First-principles data

formula, symmetry, system, lab value, method, remark, result
tetragonal lanthanum cobalt phosphide oxide (LaCoPO), P4/nmm, "(100)-oriented surface, 7.8 Å thin film", -, PBEsol, -, work function 3.64 eV
Ni3InAl2, P4/mmm, "(101) surface, 11.1 Å film", -, HSE06, -, density of states within about 0.2 eV of the Fermi level 0.308 states/eV per atom
tetragonal strontium scandium palladium phosphide (Sr₂ScPd₇P₃), I4̄m2, -, -, HSE12s, -, density of states within about 0.4 eV of the Fermi level 0.323 states/eV per atom
ZrCu2Zn, Fm-3m, -, -, r2SCAN+D3(BJ), -, density of states within about 0.2 eV of the Fermi level 0.304 states/eV per atom; mean Fermi velocity 5.996 10⁵ m/s
orthorhombic Au-Ag-Al compound AuAg₄Al, Cmmm, "(010)-oriented surface, 18.8 Å thin film", -, PBEsol, "doubtful: the k-mesh, or the interpolation on it, may be too coarse", work function 4.48 eV
tetragonal BiYO₂I₂, P4mm, "2D sheet, layer number N = 1", -, HSEsol, -, theoretical band gap 2.62 eV
cubic tellurium (Te), Pm3̄m, -, Te (P3121): band gap 0.34 eV (300 K), HSE06, -, theoretical band gap 0.00 eV
monoclinic barium hafnium tungsten nitride (BaHfWN₄), P2₁/m, "(110)-oriented surface, 7.9 Å thin film", -, r²SCAN, -, ionization energy 3.90 eV
BaInVF6, P3m1, "neutral He interstitial, 27-atom cell", -, r2SCAN+D3(BJ), -, net spin moment of the cell 6 μB; largest spin moment on one atom 1.632 μB
tetragonal Ti-Ni-Zn compound TiNi₃Zn₂, P4/mmm, "(101)-oriented surface, 10.5 Å thin film", -, OFR2, -, work function 4.31 eV
CaRu6P4, P-6m2, -, -, r²SCAN, -, lattice constant a 6.945 Å; lattice constant c 3.665 Å
triclinic cesium tin sulfide (CsSnS₃), P1̄, "(110)-oriented surface, 7.2 Å thin film", -, HSE06, -, mean distance to the nearest neighbour 2.548 Å; distance between the film's outermost nuclei 5.968 Å; shortest distance between two atoms 2.089 Å
orthorhombic calcium iridate (CaIrO₃), Cmcm, "Se dopant on an O site (4-fold site), 1 in every 18 substituted", -, LDA, -, density of states within about 0.4 eV of the Fermi level 0.535 states/eV per atom
orthorhombic ordered Mg₀.₅Hg₀.₅Se₀.₅Te₀.₅, Pmm2, "neutral missing Hg atom, vs. pure elements, 32 atoms/cell", -, r²SCAN, doubtful, formation energy 2.31 eV
rhombohedral Pt-Pd-Bi compound PtPd₃Bi₈, R3̄, "(0001)-oriented surface, 11.7 Å thin film", -, optB88-vdW, doubtful: it includes the strain energy of another functional's geometry, surface energy 0.86 J/m²
orthorhombic Pd-Au-Al compound PdAu₂Al₆, Immm, -, -, LDA, doubtful: it includes the strain energy of another functional's geometry, formation energy -0.55 eV per atom